DFT results

| Formula | Symmetry | measured | Functional | Calculated band gap [eV] |
|---|---|---|---|---|
| 36H-SiC | P3m1 | SiC (4H, P63mc): band gap 3.3 eV | LDA | 1.8 |